Within r2SCAN+SOC, BaSr₃Pd intermetallic (Pm-3m, no. 221) is found to have an E_f of -0.27 eV/atom.
Within rVV10, a two-dimensional crystal of Ca₂PbI₆ (calcium lead iodide) (P-31m, no. 162) (1 layer) is found to have an E_f of -1.57 eV/atom.
The (110) face of MoNi₂Zn intermetallic (P4/mmm, no. 123) (9.3 Å film) was studied in r2SCAN+rVV10, where its electron work function equals 4.62 eV.
Within HSE06+D3(BJ), Sb₃SeS₂ (P1, no. 1) (remark: doubtful: it includes the strain energy of another functional's geometry) is found to have an E_f of -0.13 eV/atom.
Within GGA-PBEsol, SnZrCa₂PN₃ (Pm, no. 6) is found to have an E_f of -0.87 eV/atom.
Within r2SCAN+rVV10, a two-dimensional crystal of Sn₃Zr₂S₇Se₃ (Cm, no. 8) (2 layers) is found to have an ionisation energy of 6.52 eV.
Within TASK, the point defect Au(Ti) in TiS₃ (titanium sulfide) (P2₁/m, no. 11) (1 in 8) is found to have a total spin moment m_s of the cell of 1 Bohr magnetons and a max. atomic spin moment m_s of 0.210 Bohr magnetons.
Re₂WNi₁₂ intermetallic (I4/m, no. 87) was studied in MACE-MPA-0 (machine-learned potential), where its B_0 equals 246 GPa.